First-principles data

Crystal & Space group & experimental value & Functional & Calculated bandgap energy [eV] \\
\hline
Cs4AgI3 & Cmmm & - & HSE & 2.66 \\
MoO$_{3}$ (molybdenum trioxide) & Pc & MoO3 (Pnma): optical gap 3.05 eV (direct edge, optical spectra) & HSE & 2.28 \\
AgK$_{3}$Rb$_{4}$F$_{8}$ & R$\bar{3}$m & - & r²SCAN & 3.85 \\
Rb2NaTlAs2 & Ibam & - & r²SCAN+rVV10 & 0.65 \\
InRbSiO$_{4}$ & P31c & - & HSE & 4.66 \\
Sc$_{4}$BBr$_{5}$ & C2/m & - & HSE & 0.00 \\
Sn$_{3}$MnBr$_{6}$Cl$_{2}$ & C2/m & - & HSE & 2.71 \\
ordered FrBr$_{0.5}$Cl$_{3.5}$ & I4/mmm & - & HSE & 2.90 \\
HgCaSrP$_{2}$ & Cmc2$_{1}$ & - & HSE & 1.20 \\
CsNa4Hg3F12 & Im-3 & - & HSE & 0.00 \\
Y$_{8}$SiSe$_{3}$S$_{4}$ & R$\bar{3}$m & - & HSE & 0.00 \\
C12H12O2 & P21/c & - & HSE & 3.46 \\
C$_{17}$H$_{12}$Cl$_{2}$FeO & P$\bar{1}$ & - & HSE & 3.30 \\
K$_{3}$GdB$_{2}$O$_{6}$ & Pnnm & - & r²SCAN & 3.70 \\
Al$_{5}$Pd$_{6}$Ti & Immm & - & r²SCAN & 0.00 \\
CsGaO2 & Cmce & - & HSE & 4.76 \\
Zn3Fe3(AsO4)4 & P21/c & - & HSE & 2.34 \\
TiLuO$_{3}$I & C2/m & - & HSE & 2.83 \\
PtMnLi$_{4}$O$_{6}$ & C2 & - & HSE & 3.11 \\
C$_{14}$H$_{13}$AuClN$_{3}$ & P$\bar{1}$ & - & r²SCAN+rVV10 & 3.36 \\
TlB$_{3}$O$_{5}$ (thallium triborate) & C2/c & - & r²SCAN & 4.05 \\
FeCO$_{7}$S & P$\bar{1}$ & - & HSE & 2.40 \\
Ba3In2Ge4 & C2/m & - & HSE & 0.00 \\
CrMnLaCaO$_{6}$ & Pc & - & HSE & 2.54 \\